a-InGaZnO4 (low density, 4.75 g/cc), O atom (bonded to 2 In and 1 Ga; 3.60 Å from the defect) at an O vacancy holding one H (charge -1; as H on metal; the missing O was bonded to 3 In; nearest metals In at 2.0 Å, In at 2.6 Å, In at 2.9 Å, Zn at 3.1 Å and In at 3.6 Å) | HSE06 on r²SCAN geometries (remark: such values missed their lab check; a learned potential made the glass; metals trap two of the electrons, and in HSE06 such forms are almost never as stable as charge +1) | ¹⁷O C_Q: 4.68 MHz